{"formula": "non-crystalline InGaZnO4", "case": "O atom (bonded to 2 Ga; to 1 In and 2 Ga without the defect; 2.68 Å from the defect) at an O vacancy holding one H (charge -1; as H on metal; the missing O was bonded to 2 In, 1 Ga and 1 Zn; nearest metals Zn at 1.6 Å, Ga at 2.2 Å, In at 2.4 Å, Ga at 3.1 Å and In at 3.3 Å)", "xc": "HSE06 on r2SCAN geometries", "remark": "such values missed their lab check; a learned potential made the glass; metals trap two of the electrons, and in HSE06 such forms are almost never as stable as charge +1; the sign means little, as η is near 1", "¹⁷O quadrupole coupling constant (C_Q) [MHz]": -4.93}